First-principles data

isolated Ta adatom on Cu(111) under 1.5% biaxial tensile strain
functional: r2SCAN+rVV10
remark: this method missed its lab check on metal adatoms
E_b of the adatom relative to the free atom (negative = bound): -4.116 eV

Sn monomer on monolayer WSe2
functional: r2SCAN+rVV10
remark: this method missed its lab check on metal adatoms
E_b of the adatom relative to the free atom (negative = bound): -0.982 eV

single N atom adsorbed on clean orthorhombic NiSi(010) (Pnma axes, b shortest)
functional: r2SCAN+rVV10
remark: not checked against measurements; the thin slab distorts; the surface is metastable, as it has a lower form
E_b of the adatom relative to the free atom (negative = bound): -5.975 eV

H adatom on Ru(10-10)
functional: PBEsol
remark: not checked against measurements
E_b of the adatom relative to the free atom (negative = bound): -3.040 eV

Nb adatom on Mo(100)
functional: r2SCAN+rVV10
remark: this method missed its lab check on metal adatoms; the slab's magnetism may be an artefact
E_b of the adatom relative to the free atom (negative = bound): -6.787 eV

single Pt adatom on 1L h-BN
functional: PBEsol
remark: the same calculation in r2SCAN+rVV10 missed its lab check on metal adatoms
E_b of the adatom relative to the free atom (negative = bound): -2.096 eV

Si adatom on Rh(111)
functional: RPBE
remark: not checked against measurements
E_b of the adatom relative to the free atom (negative = bound): -5.331 eV

single Zn adatom on NH-covered TiN(111) (θ_NH = 1 ML, occupying the next N layer's sites)
functional: RPBE
remark: the same calculation in r2SCAN+rVV10 missed its lab check on metal adatoms; an idealized termination
E_b of the adatom relative to the free atom (negative = bound): -0.019 eV

single Co adatom on the Al(111) surface alloy with 25 at.% Mn in the outermost layer
functional: PBEsol
remark: the same calculation in r2SCAN+rVV10 missed its lab check on metal adatoms; the adatom is metastable, as it's lower once it enters or rearranges the surface; the adatom is partly embedded, or the surface buckles under it; functionals disagree on its spin; the added element's arrangement is assumed
E_b of the adatom relative to the free atom (negative = bound): -5.693 eV

Ag adatom on W(211)
functional: r2SCAN+rVV10
remark: this method missed its lab check on metal adatoms; the program warned about an electronic state; the slab's magnetism may be an artefact
E_b of the adatom relative to the free atom (negative = bound): -3.473 eV

a single Sb adatom on bare TaC(100)
functional: r2SCAN+rVV10
remark: not checked against measurements
E_b of the adatom relative to the free atom (negative = bound): -3.285 eV

a single Ga adatom on θ-TaN(0001), with a full layer of NH in the places of the next N
functional: r2SCAN+rVV10
remark: this method missed its lab check on metal adatoms; the program warned about an electronic state; the slab's magnetism may be an artefact; an idealized termination
E_b of the adatom relative to the free atom (negative = bound): -2.593 eV